Simulation summary

## Rh(acac)(CO) adsorbed on Si-terminated MnP-type RhSi(011) (axes b < a < c), acac: acetylacetonate
rev-vdW-DF2 results
Rh-C bond length within the adsorbate: 1.87 Å

## RhO(CH2CHCH2) adsorbed on Rh(211)
rev-vdW-DF2 results
Rh-C bond length within the adsorbate: 2.36 Å
Rh-O bond length within the adsorbate: 1.98 Å